Formula, System, Theory, Remark, Result
fluorine-terminated m-HfO2(-111) with a F surface density of 18.3 nm⁻², "etch step *HfF5 + *O + HF(g) + HF(g) → *HfF5-F + *O-H + HF(g) (HF splitting its H-F bond over HfF5 and O, with a second HF as the proton's relay), surface unit cell of 1.31 nm²", RPBE//r2SCAN+rVV10, "not checked against measurements; other bonds change too; the product isn't quite the equation's; the surface is metastable, as it has a lower form", "ΔE_r from isolated reactants to desorbed products 0.88 eV; ΔE from separated reactants to adsorbed products, prior to desorption 0.86 eV; product desorption energy 0.02 eV"
H-terminated Ge(111) (one H per surface Ge atom), "etch step (*Ge)GeF3 + HF(g) → *GeH + GeF4(g) (HF breaking the last Ge-Ge back bond; once the site has reacted with 2 HF), 1.25 nm² supercell", RPBE//r2SCAN+rVV10, not checked against measurements; may include the relief of strain in an etched pit; other bonds change too, reaction energy before product desorption (relative to isolated reactants) 0.98 eV
the reaction SiClI3* → SiClI2* + I* on Si-terminated ZrSi2(021) (axes c < a < b), -, rev-vdW-DF2, not checked against measurements, reaction energy with each species adsorbed separately -1.75 eV
the reaction W(CH)* → W* + CH* on W(110), -, rev-vdW-DF2, this method puts whole depositions too far uphill, reaction energy with each species adsorbed separately -0.35 eV
bare Ru(0001), "reaction HfCl4 → HfCl3* + Cl* at a full inhibitor layer of trichloro(propyl)silane (bound by Si(nPr)Cl3 → SiC3H7Cl* + 2 Cl*; 1.3 per nm²), less one molecule per cell,, 1.57 nm² cell", rev-vdW-DF2//r2SCAN+rVV10, "not checked against measurements; the inhibitors move aside, over an unknown barrier", E(adsorbed products) − E(separated reactants) -2.48 eV
SiI2OCH(CH2N(CH3)2)(CH3)* → dmap* + SiI2* on Ni-terminated δ-Ni2Si(100) (b < a < c), dmap: 1-dimethylamino-2-propoxide, rev-vdW-DF2, not checked against measurements; a bond is so stretched that an adsorbate may be little more than its pieces, reaction energy with each species adsorbed separately 0.18 eV
bare Mo(110), "reaction [C4H9O3P]H* + MoO2Cl2 → [C4H9O3P]MoO2Cl* + HCl at a full inhibitor layer of butylphosphonic acid (bound by BuPO3H2 → PC4H10O3* + ½ H2; 5.9 per nm²), less one molecule per cell,, 1.54 nm² cell", rev-vdW-DF2//r2SCAN+rVV10, not checked against measurements; the reference layer relaxed to a lower form, overall energy change of reaction from isolated reactants to isolated products 0.80 eV
"hydroxyl-terminated α-Al2O3(0001), 15.3 bridging OH per nm²", "reaction O-H* + O-GaMe2* → (O)2GaMe* + CH4 (later ligand exchange; following O-H* + GaMe3 → O-GaMe2* + CH4; the grafted Ga is bonded to one O and one OH of the surface), surface cell area 1.37 nm²", ωB97M-V//r2SCAN+rVV10, not checked against measurements, reaction energy including product desorption -0.36 eV; reaction energy with products still adsorbed -0.54 eV; desorption energy of the gaseous product 0.19 eV